At the MEAM (force field) level, 2H-SiC (space group P63mc) (-2% biaxial strain in the (11-20) plane) shows a lowest optical phonon at the zone centre (negative if imaginary) of 222.4 cm⁻¹.
At the PET-OMat-S (machine-learned potential) level, trigonal Ga₃Al₃As₅P (space group P3m1, trigonal) shows a lowest optical phonon at the zone centre (negative if imaginary) of 41.67 cm⁻¹.
At the DFT-PBEsol level, InBN2 (space group R3m) shows a lowest optical phonon at the zone centre (negative if imaginary) of 159.1 cm⁻¹.
According to MACE-MPA-0 (machine-learned potential), cubic KCu₃VS₄ (space group P-43m, cubic) has a lowest optical phonon at the zone centre (negative if imaginary) of 58.38 cm⁻¹.
At the DFT-PBEsol level, trigonal ordered CdS₀.₅Se₀.₅ (space group P3m1, trigonal) (at 1.5 GPa) shows a lowest optical phonon at the zone centre (negative if imaginary) of 35.66 cm⁻¹.
At the DFT-PBEsol level, TiSiC2 (space group P3m1) (+0.75% biaxial strain in the (0001) plane) shows a lowest optical phonon at the zone centre (negative if imaginary) of 205.3 cm⁻¹.
According to DFT-PBE, Li2TaNbO6 (space group R-3) has a lowest optical phonon at the zone centre (negative if imaginary) of -113.7 cm⁻¹, a mean electronic relative permittivity of 5.875, a long-wavelength refractive index (mean over directions) of 2.424 and a birefringence (extraordinary less ordinary index) of 0.113.
At the DFT (LDA) level, hexagonal ordered W₀.₅Mo₀.₅N (space group P6₃/mmc, hexagonal) shows a lowest optical phonon at the zone centre (negative if imaginary) of 82.73 cm⁻¹.